DFT results

| formula | symmetry | system | functional | remark | result |
|---|---|---|---|---|---|
| amorphous InGaZnO4 (cooled at 3 K/ps) | - | O atom (bonded to 1 In and 3 Ga at 1.91 to 2.30 Å), defect-free, quenched sample 7 | HSE06 on r2SCAN geometries | such values missed their lab check; a learned potential made the glass | quadrupole coupling C_Q of ¹⁷O 2.79 MHz |
| bare monoclinic HfO2(-111) | - | C atom (bonded to 3 H and Si; one of 3 alike) of intact adsorbed SiMe3Cl, coverage 0.76 per nm² | PBEsol ΔSCF on r2SCAN+rVV10 geometries | its lab check passed, but had no case like this; at best metastable, as a reacted form is lower | core-level C 1s binding energy (from the vacuum level of the adsorbate-free surface, calibrated to one measured line) 290.23 eV |
| dissociation of adsorbed SiH$_2$Br into SiH$_2$* and Br* on Si-terminated C54 TiSi$_2$(111) | - | - | harmonic transition-state theory on RPBE//rev-vdW-DF2 | - | log10 of the forward rate constant in s⁻¹ (200 °C) 11.8; log10 of the forward rate constant in s⁻¹ (300 °C) 11.9; log10 of the forward rate constant in s⁻¹ (400 °C) 12.0; log10 of the backward rate constant in s⁻¹ (300 °C, per site at unit coverages) 11.4 |
| bixbyite indium oxide | - | chlorine interstitial defect, each chemical potential set to the energy per atom of the pure element | r2SCAN with HSE06 band edges | a lower state may be missing; not checked against measurements | formation energy with Fermi level in mid gap 3.30 eV; most stable charge with Fermi level in mid gap 1 e |
| 4H-silicon carbide | P6$_3$mc, #186 | tungsten interstitial defect, minimum-energy configuration at every charge state | HSE06 | not checked against measurements | transition level above the valence band top at a hydrostatic volume change of -1.5% (+1/0) 1.893 eV; transition level above the valence band top at a hydrostatic volume change of +1.5% (+1/0) 1.910 eV; transition level above the valence band top at -2% biaxial strain in the (001) plane (+1/0) 1.961 eV; transition level above the valence band top at +2% biaxial strain in the (001) plane (+1/0) 1.704 eV; transition level above the valence band top at -1% strain under uniaxial stress along [100] in the most favourable orientation (+1/0) 1.857 eV; transition level above the valence band top at +1% strain under uniaxial stress along [100] in the most favourable orientation (+1/0) 1.841 eV |
| oxygen-deficient In-doped rutile TiO$_2$ (2 Ti-site In and 1 O vacancy in 8 f.u.) | - | lowest-energy configuration found, zero stress, space group Imm2 | HSE06 on r2SCAN+rVV10 geometries | not checked against measurements | calculated band gap 3.92 eV |
| gas-phase dissociative ionization e⁻ + Ta(NMe2)2 → Ta(NMe2) + NMe2⁺ + 2 e⁻ | - | - | B2GP-PLYP-D3(BJ)//ωB97X-D3(BJ) | not checked against measurements; spin-contaminated; a ground state's spin is unsure; the ion is taken intact, though it has a lower isomer | thermochemical threshold energy at 0 K 12.89 eV |
| amorphous MoO$_3$ with 4.1 OH/nm² (model of the native oxide on Mo) | - | reaction O-H* + Ru(EtCp)2 → O-Ru(EtCp)* + EtCpH (Ru(EtCp)2 = bis(ethylcyclopentadienyl)ruthenium), cell footprint 1.46 nm², gas pressure set to 10 Pa | transition-state theory on rev-vdW-DF2//r2SCAN+rVV10 | this method missed its lab check on sticking probabilities; an electron probably moves on adsorption; its electronic state is in doubt; one patch of a glass that a learned potential made; the adsorbed molecule is an ion | Arrhenius activation energy of the reaction from the adsorbed state (250 °C) 1.19 eV; log10 of the rate constant of the reaction from the adsorbed state in s⁻¹ (250 °C) 0.2 |